{"formula": "triclinic Ag5 Ga4 Zn2", "sg": "P1̄, triclinic", "case": "neutral Ag vacancy (site 3 of 3), 33 atoms per supercell", "xc": "LDA", "density of electronic states g(E) within roughly 0.4 eV on either side of the Fermi level [states/eV per atom]": 0.284}
{"formula": "TiPd2", "sg": "I4/mmm", "xc": "vdW-DF-cx", "density of electronic states g(E) within roughly 0.4 eV on either side of the Fermi level [states/eV per atom]": 0.656}
{"formula": "trigonal discandium carbide (Sc₂C)", "sg": "P3̄m1, trigonal", "xc": "LDA", "density of electronic states g(E) within roughly 0.4 eV on either side of the Fermi level [states/eV per atom]": 0.872}
{"formula": "hexagonal Sc5 Si3", "sg": "P6₃/mcm, hexagonal", "xc": "rVV10", "density of electronic states g(E) within roughly 0.4 eV on either side of the Fermi level [states/eV per atom]": 0.698}
{"formula": "hexagonal In1 O1 Y3", "sg": "P6₃/mmc, hexagonal", "case": "neutral O vacancy, 30 atoms per supercell", "xc": "GGA-PBEsol", "density of electronic states g(E) within roughly 0.4 eV on either side of the Fermi level [states/eV per atom]": 0.879}
{"formula": "Co3Ga4", "sg": "R-3m", "case": "Ir substituting for Co (11-fold site), 1 in 12", "xc": "GGA-PBEsol", "density of electronic states g(E) within roughly 0.4 eV on either side of the Fermi level [states/eV per atom]": 0.700}
{"formula": "Sc3Si5", "sg": "P31m", "case": "neutral Si interstitial, 24-atom cell", "xc": "r²SCAN", "remark": "doubtful: the average over energy may be far from the value at the Fermi level itself, and can even change the other way", "density of electronic states g(E) within roughly 0.4 eV on either side of the Fermi level [states/eV per atom]": 0.387}
{"formula": "orthorhombic copper germanium telluride (Cu₂GeTe₃)", "sg": "Fdd2, orthorhombic", "case": "neutral Te vacancy (site 3 of 3), 24 atoms per supercell", "xc": "HSE03", "density of electronic states g(E) within roughly 0.4 eV on either side of the Fermi level [states/eV per atom]": 0.300}